- α-cristobalite SiO2(101) surface with 4.9 single silanols/nm², etch step (*O)ZrF3 + HF(g) → *OH + ZrF4(g) (HF breaking the last Zr-O back bond; once the site has reacted with 2 HF; Zr in place of the reacting Si atom; the site also has a dative bond to *OH), lateral cell size: 1.63 nm²: HSE06-D3(BJ)//r2SCAN+rVV10 (remark: not checked against measurements) pre-reaction adsorption energy (negative = favorable) -0.55 eV, energy of the separated products relative to the separated reactants 0.95 eV, ΔE on going from isolated reactants to isolated products at the preferred site among those tested 0.84 eV, reaction energy ΔEr (free reactants to adsorbed products, desorption excluded) -0.67 eV, desorption energy E_des of the volatile product 1.62 eV